SCAN run on LiAgP2Se6 [C2] (remark: doubtful: it includes the strain energy of another functional's geometry) finished: E_f = -0.27 eV/atom
SevenNet-l3i5+D3(BJ) (machine-learned potential) run on K2Li2GeSe4 [Fddd] finished: E_f = -1.00 eV/atom
SevenNet-l3i5+D3(BJ) (machine-learned potential) run on Ba2Hf7O16 [R-3] finished: E_f = -3.52 eV/atom
DFT-LDA run on CuGaF4 [R-3m] (remark: doubtful: it includes the strain energy of another functional's geometry) finished: E_f = -1.96 eV/atom
GGA-PBE run on Ga2Al3BAs6 [P3m1] finished: E_f = -0.23 eV/atom
AM05 run on HfTiZr2Te8, isolated sheet finished: E_f = -0.80 eV/atom
GGA-PBE run on SrPbRu2O6 [Pmma], Pmma order with 33% unlike pairs finished: E_f = -1.36 eV/atom
PET-OMat-S (machine-learned potential) run on Ru4Co [P-3m1] finished: E_f = 0.05 eV/atom
DFT-LDA run on Ge2TiZrO6 [P4/mmm] (remark: doubtful: it includes the strain energy of another functional's geometry) finished: E_f = -2.34 eV/atom
GGA-PBE run on α-silicon nitride (remark: doubtful: it includes the strain energy of another functional's geometry) finished: E_f = -1.10 eV/atom; vs experiment: formation enthalpy = -828.9 kJ/mol, or -1.227 eV/atom (α)
PET-OMAD-S+D3(BJ) (machine-learned potential) run on Ga7P4Sb3 [Cm], Cm order with 33% unlike pairs finished: E_f = -0.20 eV/atom
DFT-LDA run on AuAg2Sn3 [Cmmm] finished: E_f = 0.04 eV/atom
LAK run on PbCdS2 [P4/mmm] finished: E_f = -0.72 eV/atom
PET-OMat-S (machine-learned potential) run on KNaSn7 [P3m1] finished: E_f = -0.12 eV/atom
PET-OMat-S (machine-learned potential) run on W2MoSnS8 [P-6m2] (remark: doubtful: it includes the strain energy of another functional's geometry) finished: E_f = -0.56 eV/atom
r2SCAN+D3(BJ) run on CdSnCu2Se4 [C2] (remark: doubtful: it includes the strain energy of another functional's geometry) finished: E_f = -0.29 eV/atom
GGA-PBEsol run on InGaSbAs [R3m] finished: E_f = -0.16 eV/atom
GGA-PBEsol run on PbCuPF [P4/mmm] finished: E_f = -0.54 eV/atom
MACE-MPA-0 (machine-learned potential) run on K4BiSbO5 [Amm2] finished: E_f = -1.46 eV/atom
PET-OMAD-S (machine-learned potential) run on ZrSn3Se5Te3 [P3m1] (remark: doubtful: it includes the strain energy of another functional's geometry) finished: E_f = -0.48 eV/atom
PBE+U run on TiFeO2F2 [C2/c] finished: E_f = -2.97 eV/atom
SevenNet-0 (machine-learned potential) run on Ru6BSi2 [P-62m] finished: E_f = -0.35 eV/atom
MACE-MPA-0 (machine-learned potential) run on NiRhCuAl [F-43m] finished: E_f = -0.36 eV/atom
DFT-LDA run on NiPd [Pm-3m] (remark: doubtful: the k-mesh, or the interpolation on it, may be too coarse) finished: E_f = 0.08 eV/atom